The reaction Al* + 3 F* + 2 H2O(g) → AlF(OH)2(g) + 2 HF(g) at the added Al atom (originally bonded to 5 F) on α-AlF3(01-12) plus one AlF3 unit (1.92 nm² surface cell) was studied in r²SCAN+rVV10 (remark: this method missed its lab check on which materials etch), where its overall reaction energy per atom removed equals 4.45 eV.
Within HSE06-D3(BJ)//r²SCAN+rVV10, the reaction Zr* + 4 F* + 3 CH3COOH(g) → Zr vacancy + ZrF(CH3COO)3(g) + 3 HF(g) at a top Zr atom (originally bonded to 6 F; already out on the surface, 6.4 Å from its lattice site) on fluorinated monoclinic ZrO2(-111), with 18.0 F per nm² (in a rebuilt form of the surface, 1.33 nm² cell) (remark: r2SCAN+rVV10 missed its lab check on which materials etch; the surface has many rebuilt forms, and lower ones may exist; the surface is metastable, as it has a lower form) is found to have an overall reaction energy per atom removed of 2.76 eV.
Within r²SCAN+rVV10, the reaction Cd* + 2 F* + Ga(NMe2)3(g) → Cd vacancy + CdF(NMe2)(g) + GaF(NMe2)2(g) at a top Cd atom (originally bonded to 7 F) on CdF2(111) (1.50 nm² cell) (remark: this method missed its lab check on which materials etch) is found to have an overall reaction energy per atom removed of 4.63 eV.
Within HSE06-D3(BJ)//r²SCAN+rVV10, the reaction La* + 3 Cl* + 2 Hdmae(g) → La vacancy + LaCl(dmae)2(g) + 2 HCl(g) (dmae = 2-dimethylaminoethoxide) at a top La atom (originally bonded to 8 Cl) on LaCl3(10-10) (1.96 nm² cell) (remark: r2SCAN+rVV10 missed its lab check on which materials etch) is found to have an overall reaction energy per atom removed of 5.07 eV.
The reaction Sc* + 3 F* + N2H4(g) → Sc vacancy + ScF3(N2H4)(g) at a top Sc atom (originally bonded to 5 F) on ScF3(100) at its fivefold site (1.62 nm² surface cell) was studied in HSE06-D3(BJ)//r²SCAN+rVV10 (remark: not checked against measurements; includes a rearrangement of the surface; the vacancy's form may be peculiar to r2SCAN+rVV10), where its overall reaction energy per atom removed equals 4.34 eV.
The reaction Mg* + 2 F* + Zn(C2H5)2(g) → Mg vacancy + MgF(C2H5)(g) + ZnF(C2H5)(g) at a top Mg atom (originally bonded to 5 F) on MgF2(110) (1.58 nm² cell) was studied in HSE06-D3(BJ)//r²SCAN+rVV10 (remark: r2SCAN+rVV10 missed its lab check on which materials etch), where its overall reaction energy per atom removed equals 6.81 eV.
Within r²SCAN+rVV10, the reaction Ga* + 3 F* + 2 SiH4(g) → Ga vacancy + GaH2F(g) + 2 SiH3F(g) at a top Ga atom (originally bonded to 5 F) on GaF3(01-12) at its fivefold site (2.01 nm² surface cell) (remark: this method missed its lab check on which materials etch) is found to have an overall reaction energy per atom removed of 3.49 eV.
Within r²SCAN+rVV10, the reaction Zr* + 4 F* + 4 HI(g) → Zr vacancy + ZrI4(g) + 4 HF(g) at a top Zr atom (originally bonded to 6 F) on (-111) crystal plane of beta-phase ZrF4, as a surface (1.80 nm² surface cell) (remark: this method missed its lab check on which materials etch) is found to have an overall reaction energy per atom removed of 3.89 eV.
Within rev-vdW-DF2//r²SCAN+rVV10, the reaction Hf* + 4 F* + 4 H2O(g) → Hf vacancy + Hf(OH)4(g) + 4 HF(g) at a top Hf atom (originally bonded to 6 F) on HfF4(100) (1.52 nm² cell) (remark: r2SCAN+rVV10 missed its lab check on which materials etch) is found to have an overall reaction energy per atom removed of 4.88 eV.
The reaction Sn* + 4 F* + 2 Hacnac(g) → Sn vacancy + SnF2(acnac)2(g) + 2 HF(g) (acnac = 4-iminopent-2-en-2-olate) at a top Sn atom (originally bonded to 6 F) on SnF4 (001) surface (1.65 nm² surface cell) was studied in RPBE//r²SCAN+rVV10 (remark: r2SCAN+rVV10 missed its lab check on which materials etch), where its overall reaction energy per atom removed equals 1.18 eV.
The reaction Ni* + 2 F* + 2 HBr(g) → Ni vacancy + NiBr2(g) + 2 HF(g) at a top Ni atom (originally bonded to 5 F) on NiF2 (110) surface (1.20 nm² surface cell) was studied in RPBE//r²SCAN+rVV10 (remark: r2SCAN+rVV10 missed its lab check on which materials etch), where its overall reaction energy per atom removed equals 1.26 eV.
The reaction Al* + 3 HCl(g) + 2 NMe3(g) → Al vacancy holding 3 H + AlCl3(NMe3)2(g) at a top Al atom (originally bonded to 3 O) on bare α-Al2O3(0001) (1.37 nm² cell) was studied in r²SCAN+rVV10 (remark: not checked against measurements), where its overall reaction energy per atom removed equals -4.11 eV.